DFT results

Task: estimate the TASK result for Sr3BaO4 in Pm-3m, No. 221 (under biaxial strain of +2% in the (001) plane, other dimensions fixed).
Answer: theoretical smallest valence-to-conduction band gap at the same k-point 3.941 eV